{"compound": "NaTlSrCl6", "space_group": "P-31c, #163", "method": "r2SCAN+rVV10", "electrons per atom (filled shells, Tl 6s)": 1.0, "band centre from the valence band top (filled shells, Tl 6s) [eV]": -5.55, "electrons per atom (filled shells, Tl 6p)": 1.3, "electrons per atom (filled shells, Cl 3p)": 5.6, "band centre from the valence band top (filled shells, Cl 3p) [eV]": -1.07}
{"compound": "Ba3ZnIn3", "space_group": "C2/m, #12", "method": "r2SCAN", "electrons per atom (filled shells, In 5p)": 2.9, "band centre from the Fermi level (filled shells, In 5p) [eV]": -1.41}
{"compound": "Sr3Mg2Sn9", "space_group": "Immm, #71", "method": "r2SCAN", "electrons per atom (filled shells, Sn 5s)": 1.7, "band centre from the Fermi level (filled shells, Sn 5s) [eV]": -7.24, "electrons per atom (filled shells, Sn 5p)": 3.0, "band centre from the Fermi level (filled shells, Sn 5p) [eV]": -2.87}
{"compound": "Ag3TeS", "space_group": "P-1, #2", "method": "r2SCAN", "electrons per atom (filled shells, Ag 4d)": 9.8, "band centre from the Fermi level (filled shells, Ag 4d) [eV]": -4.21, "electrons per atom (filled shells, Te 5s)": 1.9, "band centre from the Fermi level (filled shells, Te 5s) [eV]": -11.44, "electrons per atom (filled shells, Te 5p)": 4.5, "band centre from the Fermi level (filled shells, Te 5p) [eV]": -2.92}
{"compound": "Er2Te4SO14", "space_group": "P-1, #2", "method": "r2SCAN", "electrons per atom (filled shells, Er 5d)": 1.1, "band centre from the valence band top (filled shells, Er 5d) [eV]": -3.25, "electrons per atom (filled shells, Te 5s)": 1.4, "band centre from the valence band top (filled shells, Te 5s) [eV]": -7.88, "electrons per atom (filled shells, Te 5p)": 1.9, "band centre from the valence band top (filled shells, Te 5p) [eV]": -4.09}
{"compound": "BaSn(AsO4)2", "space_group": "P-3, #147", "method": "r2SCAN", "electrons per atom (filled shells, As 4s)": 0.5, "band centre from the valence band top (filled shells, As 4s) [eV]": -8.31, "electrons per atom (filled shells, As 4p)": 1.2, "band centre from the valence band top (filled shells, As 4p) [eV]": -4.44, "electrons per atom (filled shells, O 2p)": 5.0, "band centre from the valence band top (filled shells, O 2p) [eV]": -2.18}
{"compound": "CsBaAcBr6", "space_group": "P-31c, #163", "method": "r2SCAN+rVV10", "electrons per atom (filled shells, Cs 5p)": 6.0, "band centre from the valence band top (filled shells, Cs 5p) [eV]": -6.12, "electrons per atom (filled shells, Ba 5p)": 6.0, "band centre from the valence band top (filled shells, Ba 5p) [eV]": -10.80, "electrons per atom (filled shells, Ac 6d)": 1.6, "electrons per atom (filled shells, Ac 5f)": 0.4}
{"compound": "CoSc2SnO6", "space_group": "R3, #146", "method": "r2SCAN+U", "electrons per atom (filled shells, Sn 5p)": 0.9, "band centre from the valence band top (filled shells, Sn 5p) [eV]": -4.23, "electrons per atom (filled shells, O 2p)": 5.1, "band centre from the valence band top (filled shells, O 2p) [eV]": -2.60}